Computed values

[r²SCAN] Sr2Ga7Al (P-4m2): imaginary part of the interband dielectric function at 0.5 eV = 41, imaginary part of the interband dielectric function at 0.75 eV = 23, imaginary part of the interband dielectric function at 1 eV = 18, imaginary part of the interband dielectric function at 1.25 eV = 17, imaginary part of the interband dielectric function at 1.5 eV = 21, imaginary part of the interband dielectric function at 2 eV = 30
[r²SCAN] Pm(OH)3 (P63/m): hole effective mass in the ab plane = 2.4 m_0, hole effective mass along [001] = 0.70 m_0